* Fr$_{2}$K$_{2}$OBrCl in I4mm, tetragonal: HSE ΔH$_{f}$ -1.5 eV atom⁻¹
* BaCoNiP$_{2}$ in I$\bar{4}$m2, tetragonal: SevenNet-0 (machine-learned potential) ΔH$_{f}$ -0.9 eV atom⁻¹
* ordered EuHf$_{0.5}$Zr$_{0.5}$P$_{2}$ in P2/m, monoclinic: r²SCAN (remark: not the ground state) ΔH$_{f}$ -1.6 eV atom⁻¹
* TiTaMnIr in F$\bar{4}$3m, cubic: GGA-PBEsol ΔH$_{f}$ -0.5 eV atom⁻¹
* NbVIr$_{2}$ in P4/mmm, tetragonal: optB86b-vdW ΔH$_{f}$ -0.5 eV atom⁻¹
* CsRb$_{2}$Au$_{3}$P$_{2}$ in R$\bar{3}$m, rhombohedral: PET-OMAD-S+D3(BJ) (machine-learned potential) ΔH$_{f}$ -0.5 eV atom⁻¹
* Ca$_{8}$CdPd$_{3}$ in P422, tetragonal: GGA-PBEsol ΔH$_{f}$ -0.4 eV atom⁻¹
* KClF2 in R-3m: GGA-PBEsol ΔH$_{f}$ -1.7 eV atom⁻¹
* PdPtS4Cl4 in P-1: rVV10 ΔH$_{f}$ -0.5 eV atom⁻¹
* PbGeSi2O8 in Immm: LDA ΔH$_{f}$ -2.2 eV atom⁻¹
* TaW$_{2}$N$_{3}$ in R32, rhombohedral: TPSS ΔH$_{f}$ -0.5 eV atom⁻¹
* NiAl$_{4}$Sn in P4/mmm, tetragonal: HSE ΔH$_{f}$ -0.2 eV atom⁻¹
* NaSbTe$_{2}$ in P4mm, tetragonal: HSE ΔH$_{f}$ -0.5 eV atom⁻¹
* ordered In$_{1.5}$Ga$_{0.5}$NAs in Cm, monoclinic: LDA (remark: doubtful: it includes the strain energy of another functional's geometry) ΔH$_{f}$ -0.1 eV atom⁻¹
* Li$_{3}$TaO$_{4}$ in I$\bar{4}$2m, tetragonal: AM05 ΔH$_{f}$ -2.6 eV atom⁻¹
* ZrPtCuSn in F-43m: rMS-RPBEl (remark: doubtful: it includes the strain energy of another functional's geometry) ΔH$_{f}$ -0.6 eV atom⁻¹
* ordered Sn$_{0.3}$Ge$_{0.6}$Si$_{0.1}$ in R3m, rhombohedral: rev-vdW-DF2 ΔH$_{f}$ 0.1 eV atom⁻¹
* Cs2CaI4 in I4/mmm: vdW-DF3-opt2 ΔH$_{f}$ -1.9 eV atom⁻¹
* ordered BaTe$_{0.6}$S$_{0.2}$Se$_{0.2}$ in Cm, monoclinic: optB88-vdW (remark: doubtful: it includes the strain energy of another functional's geometry) ΔH$_{f}$ -2.0 eV atom⁻¹
* ZrMo$_{5}$ in P4/mmm, tetragonal: PET-OMat-S (machine-learned potential) ΔH$_{f}$ 0.0 eV atom⁻¹
* AlGe in Cm, monoclinic: HSE ΔH$_{f}$ 0.1 eV atom⁻¹
* KSeO$_{4}$ in P$\bar{1}$, triclinic: GGA-PBEsol ΔH$_{f}$ -1.0 eV atom⁻¹
* SrPtAs in P$\bar{6}$m2, hexagonal: rSCAN ΔH$_{f}$ -1.1 eV atom⁻¹
* Ca3Pt2Au in P4/mmm: vdW-DF (remark: doubtful: it includes the strain energy of another functional's geometry) ΔH$_{f}$ -1.0 eV atom⁻¹